First-principles data

Sc3Ir2Ag in #123 by DFT-HSE06 → bulk modulus 128 GPa
Nb3Mo3NiAl in #25 by PET-OMat-S (machine-learned potential) → bulk modulus 186 GPa
Ga2Al3P3Bi2 in Imm2 by PET-OMAD-S (machine-learned potential) → bulk modulus 60 GPa
YZr2Rh3 in #123 by PET-OMat-S (machine-learned potential) → bulk modulus 127 GPa
Ag2HgGeS3Se in #8 by DFT-PBEsol → bulk modulus 58 GPa
In2Al4P3Sb3 in P3m1 by DFT-PBEsol → bulk modulus 61 GPa
CsCd4P3 in #123 by DFT-PBEsol → bulk modulus 34 GPa
MgWRh2 in P4/mmm by PET-OMAD-S (machine-learned potential) → bulk modulus 172 GPa